Simulation summary

| Compound | Symmetry | Method | Remark | ΔH_f [eV per atom] |
|---|---|---|---|---|
| AgGaSe2O8 | C2/m | hybrid DFT (HSE06) | doubtful: it includes the strain energy of another functional's geometry | -0.8 |
| Cd3Zn3S2Se4 | P3m1 | hybrid DFT (HSE06) | - | -0.8 |
| Mn4ZnSSeTe3 | Cm | hybrid DFT (HSE06) | not the ground state | -0.8 |
| Pb4CdTe5 | Immm | hybrid DFT (HSE06) | - | -0.4 |
| Nb2WAl3 | R-3m | SevenNet-l3i5 (machine-learned potential) | - | -0.3 |
| ZrNb2Al2 | P4/mbm | r2SCAN+SOC | - | -0.4 |
| Ti2N2O | C2/m | DFT (r2SCAN) | - | -2.1 |
| K2AgIrCl6 | P-3m1 | PET-OMat-S (machine-learned potential) | - | -1.2 |